First-principles data

According to HSE06 hybrid DFT, RuCuF7 (Imma) has a high-frequency dielectric constant of 2.45, a refractive index n of 1.56, a birefringence of 0.050, a reflectance in the transparent region below the gap of 0.048 and an electronic polarisability of 10.3 Å³ per formula unit.

According to r2SCAN meta-GGA, CaO2 (Immm) (300 K) has a κ_lat (a axis) of 11 W/m-K, a κ_lat (b axis) of 9.4 W/m-K and a c-axis lattice thermal conductivity of 15 W/m-K.

According to r²SCAN+U, MoV2O6 (P42/mnm) has a volume per atom of 10.4 Å³/atom.

According to r2SCAN meta-GGA, LaAsP4 (P21/m) has an E above hull of 4 meV atom⁻¹, a cohesive energy of the solid of 4.06 eV atom⁻¹ and a D_calc of 4.05 g/cc.

According to r2SCAN meta-GGA, VCaSeO6 (P-31c) (remark: has imaginary modes) has a largest imaginary phonon frequency of -49 cm^-1 and a maximum phonon wavenumber of 757 cm^-1.

According to r²SCAN+U, kosmochlor (CrNaSi2O6) (600 K) has a single-grain lattice thermal conductivity κ_l (a axis, 100 nm grain) of 3.2 W/m-K, a κ_L along b in a single 100 nm grain of 3.1 W/m-K and a κ_L along c in a single 100 nm grain of 5.4 W/m-K.

According to r2SCAN meta-GGA, Ir3TbB2 (P6/mmm) has an electrical resistivity at 300 K of 47.0 μΩ-cm.

At the r²SCAN with spin–orbit coupling level, holes in CuRhO2 (P63/mmc) (remark: The undoped crystal's own electrons and holes change the coefficient by 10 μV/K or more up to 10¹⁹ per cm³ at 900 K, and the second set's often at heavier doping and lower temperature too. Those values, of which some even have their sign reversed, hang on the gap, and on giving electrons and holes the same relaxation time. r2SCAN usually makes a gap too narrow. HSE06 gives these bands a gap of 2.25 eV) shows a Seebeck coefficient α for a doping density of 1e+18/cm³ at 600 K of 774 uV/K, a Seebeck coefficient α for a doping density of 1e+19/cm³ at 600 K of 583 uV/K, a Seebeck coefficient α for a doping density of 1e+20/cm³ at 600 K of 386 uV/K and a Seebeck coefficient α for a doping density of 1e+21/cm³ at 600 K of 196 uV/K.

According to r²SCAN with spin–orbit coupling, electrons in Sr3Ba3Sb2N2 (P63/mmc) (remark: The undoped crystal's own electrons and holes change the coefficient by 10 μV/K or more up to 10¹⁸ per cm³ at 900 K, and the second set's often at heavier doping and lower temperature too. Those values hang on the gap, and on giving electrons and holes the same relaxation time. r2SCAN usually makes a gap too narrow. HSE06 gives these bands a gap of 1.25 eV) has a Seebeck coefficient α for a doping density of 1e+18/cm³ at 900 K of -595 uV/K, a Seebeck coefficient α for a doping density of 1e+19/cm³ at 900 K of -452 uV/K, a Seebeck coefficient α for a doping density of 1e+20/cm³ at 900 K of -262 uV/K and a Seebeck coefficient α for a doping density of 1e+21/cm³ at 900 K of -104 uV/K.

At the r²SCAN+rVV10 level, MnRb2S2 (Ibam) shows a one-dimensional r.m.s. amplitude of vibration of rubidium atoms at 298 K of 0.152 Å, a one-dimensional r.m.s. amplitude of vibration of manganese atoms at 298 K of 0.124 Å and a one-dimensional r.m.s. amplitude of vibration of sulfur atoms at 298 K of 0.139 Å.

According to r²SCAN+rVV10, BiCs4SbCl12 (I41/amd) (300 K) has a phonon frequency below which 50% of the heat is carried for a grain size of 100 nm of 21 cm^-1 and a phonon frequency below which 90% of the heat is carried for a grain size of 100 nm of 49 cm^-1.

According to r2SCAN meta-GGA, Ca2Si5N8 (Cc) has a mass-specific heat capacity at 300 K of 0.679 J/g·K.

According to HSE06 with spin–orbit coupling, Cd2HgTe3 (Cc) has a thermoelectric power of the undoped crystal at 600 K with density-of-states scattering of -590 uV/K and a thermoelectric power of the undoped crystal at 900 K with density-of-states scattering of -388 uV/K.

At the HSE06 with spin–orbit coupling level, holes in MgSrF4 (Cmcm) (remark: The holes are so heavy that they may hop rather than move in bands, which the calculation assumes) shows a Seebeck coefficient α for a doping density of 1e+18/cm³ at 900 K of 900 uV/K, a Seebeck coefficient α for a doping density of 1e+19/cm³ at 900 K of 702 uV/K, a Seebeck coefficient α for a doping density of 1e+20/cm³ at 900 K of 504 uV/K and a Seebeck coefficient α for a doping density of 1e+21/cm³ at 900 K of 305 uV/K.

At the r2SCAN meta-GGA level, Ir2CaSr3O9 (P21/c) (600 K) shows a lattice thermal conductivity κ_L of 1.6 W/m-K, a κ_L (isotopically pure) of 1.6 W/m-K, a lattice contribution to the thermal conductivity with 100 nm grains of 1.4 W/m-K, a lattice thermal diffusivity of 0.54 mm²/s, an isochoric heat capacity Cv of 2.96 MJ/(m³ K) and a C_v-weighted anharmonic phonon linewidth as % of frequency of 5.6.

According to r2SCAN meta-GGA, ordered TiGe1.5Si0.5 (C2221) (remark: without LO-TO splitting) has a highest-frequency Γ mode without LO–TO splitting of 360 cm^-1.